First-principles data

According to binary-encounter-Bethe (BEB) theory on Hartree-Fock orbitals with an ωB97M-V threshold, gaseous Hf(NCO)4 (name: tetrakis(isocyanato)hafnium) (remark: not checked against measurements; Hartree-Fock's electronic state may differ from DFT's) has a maximum total electron-impact ionization cross section of 18.8 Å² and an E(σ_max) for electron-impact ionization of 96 eV.
According to r2SCAN ΔSCF on r2SCAN+rVV10 geometries, an S atom (in ClOS; bonded to O and Cl) of reacted SOCl2 (split into ClOS (on Si) and Cl (on Si)) on Si(100)-(2×1), with one H on each dimer atom (coverage 0.85 per nm²) (remark: not checked against measurements; other products may be lower; less sure, as electrons probably drifted into a level that the hole pulls down) has a S 2p3/2 core-electron binding energy shift (ΔCEBE) from S attached to O and 2 Cl in gaseous SOCl2 of -5.06 eV and a final-state (screening) part of the S 2p3/2 shift (relative to S bonded to O and 2 Cl in gaseous SOCl2) of -2.15 eV.
At the RPBE-D3//r2SCAN+rVV10 level, BMe3 adsorbed on α-quartz SiO2(0001) with 9.7 geminal silanols per nm² (adsorbed as the whole molecule, 0.70 per square nanometre) (remark: the same calculation in r2SCAN+rVV10 missed its lab check) shows an E_ads (negative for stable adsorption) of -0.33 eV.
At the r2SCAN-D4//PBE0-D3(BJ) level, the gas-phase reaction Sn(iPr)Cl3 → SnHCl3 + propene (remark: not checked against measurements) shows a reaction enthalpy at 298 K of 127.4 kJ/mol.
At the ωB97M-V//ωB97X-D3(BJ) level, gaseous MnO2F (name: fluorodioxomanganese) (remark: a ground state's spin is unsure; spin-contaminated) shows an energy of the optimised, rearranged cation relative to the vertically ionised molecule of -2.43 eV.
At the r2SCAN+rVV10 + transition-state theory with a kT/h prefactor level, an N dangling bond (backed by three Si) near the interface of Si3N4 on Si(111) (5.2 Å into the amorphous Si3N4 from interface 1, total charge 0, reaction: N• + H2 → N-H + H) (remark: one path at one site in one model; not checked against measurements) shows a log10 of the ZPE-corrected reverse rate constant in s⁻¹ at 125 °C of 10.1 and a log10 of the ZPE-corrected reverse rate constant in s⁻¹ at 400 °C of 11.5.
At the RPBE level, O at the Σ9 (114)[1-10] symmetric tilt grain boundary in bcc Mo (one solute atom per 0.84 nm²) (remark: only its sign in r2SCAN was checked against measurements) shows a ΔW_sep per solute atom (Rice-Wang), as-cleaved solute site, negative for embrittlement of -1.50 eV.
At the HSE06 on r2SCAN geometries level, an O atom (bonded to 3 In and 1 Ga; 2.84 Å from the defect) at an O vacancy holding one H (charge +1; as H on metal; the missing O was bonded to 2 In and 1 Ga; nearest metals In at 2.0 Å, In at 2.1 Å, Ga at 2.8 Å, In at 3.1 Å and Ga at 3.2 Å) in indium gallium oxide (amorphous, 2 In per 1 Ga) (remark: such values missed their lab check; a learned potential made the glass; includes a lasting rearrangement of the glass) shows a C_Q (e²qQ/h) of ¹⁷O of 2.45 MHz.